First-principles data

| Compound | Symmetry | Method | ΔHf [eV atom⁻¹] |
|---|---|---|---|
| lead indium telluride PbIn4Te3 | I4/mcm, tetragonal | r2SCAN+rVV10 | -0.27 |
| bismuth magnesium aluminum sulfide BiMgAlS4 | P4/nnc, tetragonal | DFT-r2SCAN | -0.92 |
| Ta8CN7 | Fm-3m, cubic | DFT-r2SCAN | -0.95 |
| Os-Ga-Al compound OsGaAl2 | P42/mnm, tetragonal | DFT-r2SCAN | -0.43 |